Computed values

The reaction Mo(CO)6 → MoC6O6(NH2)* (in which the surface's Si-N bond parts, with what it took from the surface in brackets) at a full inhibitor layer of methanesulfonic acid (bound by MeSO3H + NH2* → CH3SO3* + NH3; 3.4 per nm²) on NH2/NH-terminated amorphous Si3N4 (4.3 NH2/nm², 4.3 NH/nm²) (A = 1.16 nm², P = 10 Pa) was studied in transition-state theory on rev-vdW-DF2//r2SCAN+rVV10 (remark: not checked against measurements; an unconfirmed saddle; its edge-sharing tetrahedra may be unusually reactive; one patch of a glass that a learned potential made; the product can fall back, so it assumes a further step that takes 1 s; the slab has a lower form; with estimated vibrations), where its log10 of the net rate per site in s⁻¹, ignoring competing reactions (150 °C) equals -24.0, its log10 of the net rate per site in s⁻¹, ignoring competing reactions (250 °C) equals -19.7 and its log10 of the net rate per site in s⁻¹, ignoring competing reactions (350 °C) equals -18.4.

The reaction Mo(CO)6 → Mo(CO)5* + CO at a full inhibitor layer of pivalic acid (bound by tBuCOOH + OH* → C5H9O2* + H2O; 2.8 per nm²) on amorphous SiO2 with 4.1 OH per nm² (1.45 nm² cell, gas at 10 Pa) was studied in transition-state theory on r2SCAN+rVV10 (remark: not checked against measurements; one patch of a glass that a learned potential made; the slab has a lower form; with estimated vibrations), where its log10 of the net rate per site in s⁻¹, ignoring competing reactions (150 °C) equals -18.6, its log10 of the net rate per site in s⁻¹, ignoring competing reactions (250 °C) equals -15.1 and its log10 of the net rate per site in s⁻¹, ignoring competing reactions (350 °C) equals -12.7.

Within transition-state theory on rev-vdW-DF2//r2SCAN+rVV10, the reaction Ru(EtCp)2 → C14H17Ru* + H* (by C-H scission; Ru(EtCp)2 = bis(ethylcyclopentadienyl)ruthenium) at a full inhibitor layer of trimethylamine (bound by NMe3 → C3H8N* + ½ H2; 3.2 per nm²) on bare Ru(0001) (1.57 nm² cell, gas at 10 Pa) (remark: not checked against measurements; an unconfirmed saddle; assumes that the H is carried off; with estimated vibrations) is found to have a log10 of the net rate per site in s⁻¹, ignoring competing reactions (150 °C) of -6.0, a log10 of the net rate per site in s⁻¹, ignoring competing reactions (250 °C) of -5.2 and a log10 of the net rate per site in s⁻¹, ignoring competing reactions (350 °C) of -4.6.